Task: estimate the HSE06 hybrid DFT result for Sn2PbSiO8 in #65.
Answer: calculated VBM–CBM gap 1.9 eV

Q: What does HSE06 hybrid DFT give for Ti2NbW3N6 in R3?
A: The calculated VBM–CBM gap is 0.0 eV.

Q: What does WC give for K2TeSOF4 in Cm?
A: The calculated VBM–CBM gap is 2.1 eV.

Q: What does HSE06+D3(BJ) give for Ba2AsPS6 in #146?
A: The calculated VBM–CBM gap is 2.6 eV.

Q: What does PBE0 give for B4P3Sb in #38 (+1.5% [100] uniaxial strain)?
A: The calculated VBM–CBM gap is 1.9 eV.

Task: estimate the DFT (PBEsol) result for Sc2RhNi in #123 (at the lattice parameters of Sc2RhPd).
Answer: calculated VBM–CBM gap 0.0 eV

Q: What does evGW@r2SCAN give for vacancy-ordered double perovskite Cs2PbCl6 in Fm-3m (on the lattice of Cs2GeCl6)?
A: The calculated VBM–CBM gap is 4.2 eV.

Task: estimate the HSEsol result for LaMnCoGe2 in #119.
Answer: calculated VBM–CBM gap 0.0 eV